First-principles data

Crystal; Symmetry; Case; Theory; Remark; Result
triclinic Sn2TiTe3Se3; #1; -; rev-vdW-DF2; -; mean separation ⟨d⟩ between tellurium and its 3 closest neighbors 2.949 Å
tetragonal TiVCrMn (110) surface; #99; 8.2 Å slab; vdW-DF2; doubtful: the cells may be in different spin or electronic states, so their differences needn't come from the stated change; vacuum work function 4.21 eV
ullmannite-type IrSbSe; -; -; HSE06; -; calculated electronic band gap 1.94 eV
ZnTe; P6422; Re substituting for Zn, 1 in 12; BEEF-vdW; -; "net spin magnetic moment per cell 1 μB; largest on-site spin moment 0.781 μB"